Computed values

Within RPBE, Mo₃Si (trimolybdenum silicide) in Pm3̄n (Cr₃Si-type, (001)[110] shear, other stress components relaxed) (remark: the same calculation in r2SCAN missed its lab check) is found to have a theoretical strength in shear τth (first local maximum of the Cauchy stress) of 20.2 GPa.

AlN in F-43m (in shear on (111) along [-1-12], other stresses relaxed) was studied in DFT (r2SCAN) (remark: this method missed its lab check; in r2SCAN an instability sets in before the peak), where its theoretical strength in shear τth (first local maximum of the Cauchy stress) equals 37.4 GPa and its τ_ideal/G equals 0.401.

BeTe (beryllium telluride) in F4̄3m (fully relaxed (111)[1̄1̄2] shear deformation) was studied in HSE06 on r²SCAN geometries (remark: the same calculation in r2SCAN missed its lab check), where its estimated ideal shear strength (ISS) at the peak strain from r2SCAN equals 11.1 GPa.

Within RPBE, TiAl (titanium aluminide) in P4/mmm (CuAu-type (L1₀), relaxed shear in the (111)[112̄] slip system) (remark: the same calculation in r2SCAN missed its lab check; in r2SCAN an instability sets in before the peak) is found to have a theoretical strength in shear τth (first local maximum of the Cauchy stress) of 5.35 GPa.